Computed values

Calculations on Ca2BiInS5 in Cmc21 with HSE yield a calculated smallest direct gap of 2.756 eV.
Calculations on ScAgS2 in C2 with PET-OMAD-S (machine-learned potential) yield a shear modulus (Hill average) of 24.03 GPa, a Young's modulus (Hill average) of 65.13 GPa, a Poisson's ratio (Hill average) of 0.355, a longitudinal speed of sound in a polycrystal of 4.744 km/s, a transverse speed of sound in a polycrystal of 2.247 km/s and an elastic Debye temperature of 282.5 K.